First-principles data

PBEsol gives an Ag monomer on Rh(111) a minimum adatom–Rh distance in the ground-state adsorption geometry of 2.68 angstrom, a zad − z_top(clean) at the lowest-energy site of 2.17 angstrom, a Bader charge q in the most favorable site of 0.12 e, a size of the adatom's Hirshfeld spin moment at its lowest-energy binding site of 0.00 Bohr magnetons and an E_hcp − E_fcc of 0.028 eV.